Ag2Sb2SeTe (No. 26) (superlattice, 1/1 stacking) was studied in DFT-r2SCAN, where its average distance from Se to its 4 nearest neighbors equals 2.627 Å.
Within DFT-PBEsol, La2Se3 (No. 11) is found to have an average distance from Se to its 4 nearest neighbors of 3.028 Å.
Ag2SSeTl2 (No. 11) (superlattice, 2/2 stacking) was studied in DFT-HSE06, where its average distance from Se to its 4 nearest neighbors equals 2.790 Å and its average distance from S to its 4 nearest neighbors equals 2.677 Å.